[rev-vdW-DF2] pristine Cu(100), ordered monolayer of the thiol C8H18S (R-SH → RS* + ½ H2, R = octyl), 4.51 molecules per nm², 2 per cell (remark: not checked against measurements): bare-substrate work function = 4.81 eV